Simulation summary

With G0W0@ωB97X-D3(BJ)//ωB97X-D3(BJ), we obtain for gaseous Ru(acac)(CO)2 (name: (acetylacetonato)dicarbonylruthenium) (remark: not checked against measurements) an ionisation energy of occupied level 31, counted from the highest, degenerate levels grouped of 31.5 eV and an ionisation energy of occupied level 32, counted from the highest, degenerate levels grouped of 34.4 eV.